First-principles data

compound  system  functional  remark  result
amorphous SiO$_{2}$ surface with OH at an areal density of 4.1 nm⁻²  O atom (in a molecule with no bond to the surface; bonded to H and C; accepting an H bond from O, donating an H bond to O) of intact adsorbed EtOH, coverage 0.69 per nm²  PBEsol ΔSCF on r2SCAN+rVV10 geometries  its lab check passed, but had no case like this; one small patch, and a learned potential made the glass; the surface is metastable, as it has a lower form  core-level O 1s binding energy (from the vacuum level of the adsorbate-free surface, calibrated to one measured line) 538.58 eV; core-level O 1s binding-energy shift (relative to the substrate's own line) 0.42 eV
TiN(001)/a-HfO$_{2}$/TiN(001) stack with 5.2 extra O atoms per nm²  O atom (bonded to 1 H at 0.97 Å, 1 Ti at 2.00 Å and 1 Hf at 2.39 Å; bonded to the added H; 2.1 Å into the amorphous HfO2 from the electrode's outer plane) at interstitial H (2.4 Å into the amorphous HfO2 from the electrode's outer plane) in a stack  PBEsol ΔSCF on r2SCAN geometries  atoms' shifts narrowly missed their lab check; one small model of the interface; the stack has a lower, rebuilt form; the oxide's binding energies are probably too high  core-level O 1s binding energy (from the Fermi level, calibrated to one measured line) 531.11 eV
hydroxylated α-Al$_{2}$O$_{3}$(0001) surface with 15.3 bridging OH groups per nm²  surface O atom (bonded to 2 Al, and to Si of the adsorbate; accepting an H bond from O; 0.2 Å above the adsorbate-free surface's top heavy atom) beside the adsorbed product of the step O-H* + SiHCl3 → O-SiHCl2* + HCl, coverage 0.73 per nm²  PBEsol ΔSCF on r2SCAN+rVV10 geometries  its lab check passed, but had no case like this; the product may have lower forms  core-level O 1s binding energy (from the vacuum level of the adsorbate-free surface, calibrated to one measured line) 535.46 eV; core-level O 1s binding-energy shift (relative to the substrate's own line) 1.11 eV
clean W(110)  O atom (in CO; bonded to C, and to 2 W of the surface) of the adsorbed product of the step W(CO)6 → W(CO)5* + CO*, coverage 0.88 per nm²  RPBE ΔSCF on r2SCAN+rVV10 geometries  its lab check passed, but had no case like this; the product may have lower forms  core-level O 1s binding energy (from the Fermi level, calibrated to one measured line) 531.86 eV
clean ($\bar{1}$11) face of ZrO$_{2}$ in the monoclinic phase  O atom (bonded to C, and to Zr of the surface; accepting an H bond from O) of intact adsorbed acetylacetone (enol), coverage 0.75 per nm²  r2SCAN ΔSCF on r2SCAN+rVV10 geometries  its lab check passed, but had no case like this; at best metastable, as a reacted form is lower  core-level O 1s binding energy (from the vacuum level of the adsorbate-free surface, calibrated to one measured line) 535.95 eV; core-level O 1s binding-energy shift (relative to the substrate's own line) 0.80 eV; initial-state part of the O 1s shift (relative to the substrate's own line) -0.04 eV; final-state (screening) part of the O 1s shift (relative to the substrate's own line) 0.84 eV
pristine NiAl(110)  O atom (bonded to H and C, and to Al of the surface; donating an H bond to O) of intact adsorbed hexafluoroacetylacetone (enol), coverage 1.08 per nm²  r2SCAN ΔSCF on r2SCAN+rVV10 geometries  its lab check passed, but had no case like this  core-level O 1s binding energy (from the Fermi level, calibrated to one measured line) 533.18 eV
gaseous methanesulfonic acid (MeSO3H)  O atom (bonded to H and S), isolated molecule  HSE06 ΔSCF on r2SCAN+rVV10 geometries  -  core-level O 1s binding energy (from the vacuum level, calibrated to one measured line) 540.32 eV; core-level O 1s binding-energy shift (relative to O bonded to 2 H in gaseous H2O) 0.42 eV
pristine RuAl(110)  O atom (bonded to Mo) of intact adsorbed MoO2Cl2, coverage 1.00 per nm²  PBEsol ΔSCF on r2SCAN+rVV10 geometries  its lab check passed, but had no case like this; partly dissociated, with a bond stretched by over 18%; at best metastable, as a reacted form is lower  core-level O 1s binding energy (from the Fermi level, calibrated to one measured line) 530.16 eV
gaseous bis(acetylacetonato)platinum (Pt(acac)2)  O atom (bonded to C and Pt; one of 4 alike), isolated molecule  RPBE ΔSCF on r2SCAN+rVV10 geometries  its lab check passed, but lacked some of these elements  core-level O 1s binding energy (from the vacuum level, calibrated to one measured line) 537.31 eV; core-level O 1s binding-energy shift (relative to O bonded to 2 H in gaseous H2O) -2.59 eV
ruthenium (0001) bearing a complete H adlayer in the fcc positions  O atom (bonded to 2 O, and to Ru of the surface) of intact adsorbed O3, coverage 0.99 per nm²  r2SCAN ΔSCF on r2SCAN+rVV10 geometries  at best metastable, as a reacted form is lower; a bond of the surface opens  core-level O 1s binding energy (from the Fermi level, calibrated to one measured line) 533.05 eV
amorphous HfO$_{2}$ surface with OH at an areal density of 6.7 nm⁻²  surface O atom (bonded to 2 Hf; accepting an H bond from N; 1.4 Å below the adsorbate-free surface's top heavy atom) beside reacted Zr(NMe2)4 (turned into C8H25N4Zr (with H from the slab, on Hf and O)), coverage 0.84 per nm²  HSE06 ΔSCF on r2SCAN+rVV10 geometries  its lab check passed, but had no case like this; one small patch, and a learned potential made the glass; other products may be lower  core-level O 1s binding energy (from the vacuum level of the adsorbate-free surface, calibrated to one measured line) 534.20 eV; core-level O 1s binding-energy shift (relative to the substrate's own line) -0.15 eV
ZnO(0001) (wurtzite, hydroxylated, 5.6 bridging OH/nm²)  surface O atom (bonded to H and Zn, and to C of the adsorbate; donating an H bond to O; 0.6 Å above the adsorbate-free surface's top heavy atom) beside intact adsorbed acetic acid, coverage 0.92 per nm²  PBEsol ΔSCF on r2SCAN+rVV10 geometries  the slab has an unscreened polarization field; the slab's own field lowers the top's lines by roughly 0.2 eV against the substrate's; at best metastable, as a reacted form is lower; a bond of the surface opens  core-level O 1s binding energy (from the vacuum level of the adsorbate-free surface, calibrated to one measured line) 535.15 eV; core-level O 1s binding-energy shift (relative to the substrate's own line) 1.63 eV
Si(100)-(2×1), with one NH2 and one H on each dimer, and every NH2 on the same side of the row  O atom (in C5H8O2; bonded to C, and to Si of the surface; accepting an H bond from O) of reacted acetylacetone (enol) (inserted into a surface Si-Si bond), coverage 0.85 per nm²  r2SCAN ΔSCF on r2SCAN+rVV10 geometries  other products may be lower  core-level O 1s binding energy (from the vacuum level of the adsorbate-free surface, calibrated to one measured line) 535.90 eV
hydroxylated β-Ga2O3(010), with 5.8 terminal OH and 5.8 bridging OH per nm²  surface O atom (bonded to 2 Ga, and to Mo of the adsorbate; 1.9 Å below the adsorbate-free surface's top heavy atom) beside the adsorbed product of the step O-H* + MoO2Cl2 → O-MoO2Cl* + HCl, coverage 0.73 per nm²  r2SCAN ΔSCF on r2SCAN+rVV10 geometries  its lab check passed, but had no case like this; the product may have lower forms  core-level O 1s binding energy (from the vacuum level of the adsorbate-free surface, calibrated to one measured line) 536.29 eV; core-level O 1s binding-energy shift (relative to the substrate's own line) 0.55 eV; initial-state part of the O 1s shift (relative to the substrate's own line) 0.74 eV; final-state (screening) part of the O 1s shift (relative to the substrate's own line) -0.19 eV
gaseous tetrahydrofuran (THF)  O atom (bonded to 2 C), isolated molecule  HSE06 ΔSCF on r2SCAN+rVV10 geometries  -  core-level O 1s binding energy (from the vacuum level, calibrated to one measured line) 537.97 eV; core-level O 1s binding-energy shift (relative to O bonded to 2 H in gaseous H2O) -1.93 eV
amorphous HfO$_{2}$ sandwiched between Ti$_{3}$AlC(001) electrodes  O atom (bonded to 3 Hf at 2.06 to 2.07 Å; 2.4 Å from the defect's centre; 3.9 Å into the amorphous HfO2 from the electrode's outer plane) at an O vacancy (1.8 Å into the amorphous HfO2 from the electrode's outer plane) in a stack  LAK ΔSCF on r2SCAN geometries  atoms' shifts narrowly missed their lab check; one small model of the interface; the stack's own moments are left out; the oxide's binding energies are probably too high  core-level O 1s binding energy (from the Fermi level, calibrated to one measured line) 530.82 eV
clean hexagonal La$_{2}$O$_{3}$(0001)  -  r2SCAN ΔSCF on r2SCAN+rVV10 geometries  its lab check passed, but had no case like this; the substrate's O line converged slowly  core-level O 1s binding energy (interior line, about 5 Å deep, from the vacuum level, calibrated to one measured line) 533.14 eV
4H-SiC(0001), with one OH on each top Si atom  surface O atom (bonded to H and Si, and to Zr of the adsorbate; donating an H bond to O; level with the adsorbate-free surface's top heavy atom; one of 2 alike) beside reacted Zr(NMe2)4 (turned into C8H26N4Zr (with H2 from the slab, on O)), coverage 1.02 per nm²  PBEsol ΔSCF on r2SCAN+rVV10 geometries  its lab check passed, but had no case like this; an idealized termination; other products may be lower  core-level O 1s binding energy (from the vacuum level of the adsorbate-free surface, calibrated to one measured line) 536.92 eV
Ir(111)-(2×2) with 0.25 ML of O in fcc sites  surface O atom (bonded to Ir, and to C of the adsorbate; 0.8 Å above the adsorbate-free surface's top heavy atom) beside intact adsorbed pyrrole, coverage 0.98 per nm²  r2SCAN ΔSCF on r2SCAN+rVV10 geometries  its lab check passed, but had no case like this; a bond of the surface opens  core-level O 1s binding energy (from the Fermi level, calibrated to one measured line) 530.07 eV
OH-terminated AlN(0001) with H$_{2}$O replacing OH on one in four of the top Al atoms  surface O atom (bonded to H and Al; accepting an H bond from O, donating an H bond to Cl; level with the adsorbate-free surface's top heavy atom) beside intact adsorbed HfCl4, coverage 1.00 per nm²  r2SCAN ΔSCF on r2SCAN+rVV10 geometries  its lab check passed, but had no case like this; the slab has an unscreened polarization field; the surface is metastable, as it has a lower form; the slab's own field lowers the top's lines by roughly 0.55 eV against the substrate's; at best metastable, as a reacted form is lower; a bond of the surface opens  core-level O 1s binding energy (from the vacuum level of the adsorbate-free surface, calibrated to one measured line) 536.18 eV